[PBEsol] Li2TaNbO6 (space group R-3), (11-20) surface, 7.7 Å film: surface energy = 1.2 J/m²
[SevenNet-0 (machine-learned potential)] zirconium(IV) oxide(010) surface (space group Pnma), d_slab = 5.1 Å: surface energy = 1.4 J/m²; vs experiment: ZrO2 (amorphous): mean surface energy = 0.7 J/m² (surface enthalpy, derived from calorimetric data)
[PBE] hcp nickel(0001) surface (space group P63/mmc), d_slab = 10.2 Å: surface energy = 1.9 J/m²; vs experiment: Ni (Fm-3m): mean surface energy = 2.28 J/m² (solid-vapor surface)
[revPBE] zinc-blende GaAs (space group F-43m), (110) surface, 4.0 Å film (remark: doubtful: it includes the strain energy of another functional's geometry): surface energy = 0.3 J/m²; vs experiment: surface energy = 0.87 J/m² ((110) face, fracture energy, fracture experiments)
[PBE] NaLiAl2O4(010) surface (space group C2/m), d_slab = 4.3 Å (remark: doubtful: it includes the strain energy of another functional's geometry): surface energy = 1.8 J/m²
[PBE] FeBC(10-10) surface (space group P63mc), d_slab = 9.4 Å (remark: doubtful: the cells may differ in a second way, such as a distortion that only some of them made, so their differences needn't come from the stated change): surface energy = 1.9 J/m²
[PBE] PdBiSb (space group P-1), (001) surface, 12.6 Å film: surface energy = 0.3 J/m²
[PBE+D3(BJ)] rutile tin(IV) oxide(100) surface, d_slab = 7.2 Å (remark: doubtful: it includes the strain energy of another functional's geometry): surface energy = 1.4 J/m²
[WC] MoSi2-type FeAl2(100) surface (space group I4/mmm), d_slab = 8.9 Å (remark: doubtful: it includes the strain energy of another functional's geometry): surface energy = 2.7 J/m²
[PBE] MnCoP (space group Pnma), (010) surface, 3.4 Å film: surface energy = 2.1 J/m²
[PW91] cubic cadmium monosulfide(110) surface (space group F-43m), d_slab = 8.2 Å (remark: doubtful: it includes the strain energy of another functional's geometry): surface energy = 0.4 J/m²
[PBEsol] FeNiB2(010) surface (space group Pmc21), d_slab = 7.8 Å (remark: doubtful): surface energy = 3.2 J/m²
[LDA] Pb3S2Se(010) surface (space group Immm), d_slab = 6.0 Å (remark: doubtful: it includes the strain energy of another functional's geometry): surface energy = 0.3 J/m²
[PBE] PtNiAl3 (space group P3m1), (11-20) surface, 4.2 Å film: surface energy = 1.5 J/m²
[optB88-vdW] hafnium germanate(100) surface (space group Cmmm), d_slab = 6.5 Å (remark: doubtful: it includes the strain energy of another functional's geometry): surface energy = 0.9 J/m²
[PW91] Zn2SeTe(11-20) surface (space group P3m1), d_slab = 6.1 Å: surface energy = 0.3 J/m²
[PBE] CdZnSe2 (space group P3m1), (11-20) surface, 6.1 Å film (remark: doubtful: it includes the strain energy of another functional's geometry): surface energy = 0.3 J/m²
[r²SCAN] KLaHf2O6(100) surface (space group Imm2), d_slab = 11.7 Å (remark: doubtful: it includes the strain energy of another functional's geometry): surface energy = 1.2 J/m²
[PBE] ScTaFe(110) surface (space group Fmmm), d_slab = 9.0 Å (remark: doubtful: it includes the strain energy of another functional's geometry): surface energy = 2.1 J/m²
[PBE] Si2CGe(11-20) surface (space group R3m), d_slab = 5.2 Å: surface energy = 0.6 J/m²
[LDA] Ti2NCl(11-20) surface (space group P-6m2), d_slab = 4.5 Å (remark: doubtful: it includes the strain energy of another functional's geometry): surface energy = 1.6 J/m²
[PBEsol] TiVSi4 (space group Amm2), (010) surface, 6.9 Å film: surface energy = 2.0 J/m²
[PBE] PbSnSb2(11-20) surface (space group P-6m2), d_slab = 7.7 Å: surface energy = 0.3 J/m²
[PBEsol] RuCoCu2(11-20) surface (space group P3m1), d_slab = 6.4 Å: surface energy = 2.5 J/m²
[PBEsol] rock salt magnesium selenide(110) surface, d_slab = 5.8 Å: surface energy = 1.0 J/m²
[r²SCAN] cubic tantalum(IV) carbide(001) surface, d_slab = 4.5 Å: surface energy = 1.8 J/m²; vs experiment: TaC (phase not stated): mean surface energy = 1.29 J/m² (1373 K)
[PBEsol+D3(BJ)] Mg2SSe(11-20) surface (space group R3m), d_slab = 4.1 Å (remark: doubtful: it includes the strain energy of another functional's geometry): surface energy = 0.7 J/m²
[r²SCAN] Al2PAs(11-20) surface (space group R3m), d_slab = 6.0 Å (remark: doubtful: it includes the strain energy of another functional's geometry): surface energy = 1.0 J/m²
[PBEsol] Pb4GeSeTe4 (space group R3m), (11-20) surface, 6.6 Å film: surface energy = 0.4 J/m²
[PBE] lutecium(0001) surface (space group P63/mmc), d_slab = 16.4 Å: surface energy = 1.2 J/m²
[PBE] K2PtC2(11-20) surface (space group P-3m1), d_slab = 7.8 Å: surface energy = 0.4 J/m²
[PBE] TiIrSi2 (space group Pmc21), (010) surface, 9.3 Å film: surface energy = 1.5 J/m²